Simulation summary

Formula  System  Method  Remark  Energy of the most strongly bound state found (relative to the separated reactants) [eV]  Reaction energy (from the most strongly bound state found to the separated products) [eV]
amorphous HfO2 with 6.7 F/nm²  ligand transfer F* + Al(C2H5)3 → C2H5* + AlF(C2H5)2, which hands C2H5 to a top Hf atom (originally bonded to 5 F and 1 O), cell area 1.19 nm²  r2SCAN+rVV10  not checked against measurements; one patch of a glass that a learned potential made; the surface is metastable, as it has a lower form  -2.04  2.16
ZnF2 (110)  ligand transfer F* + AlCl2(CH3) → Cl* + AlFCl(CH3), which hands Cl to a top Zn atom (originally bonded to 5 F), cell area 1.65 nm²  rev-vdW-DF2//r2SCAN+rVV10  not checked against measurements  -2.88  2.33